Si (Fd-3m), tensile loading in the [100] direction, uniaxial stress state / HSE06 on r²SCAN geometries (remark: on a coarse k-mesh that may miss the band edges) / bandgap at the r2SCAN peak stress 0.00 eV
AlN (P6_3mc), ordered substitutional alloy with Ca occupying 1/8 of the Al sites, wurtzite structure, neutral Al7CaN8 cell of symmetry Cm, in tension along [0001], other stresses relaxed / HSE06 on r²SCAN geometries (remark: the cell distorts with no load, and only one orientation of that was followed; on a coarse k-mesh that may miss the band edges) / band gap at the r2SCAN peak stress (highest occupied to lowest unoccupied level, zero if the solute adds carriers) 1.56 eV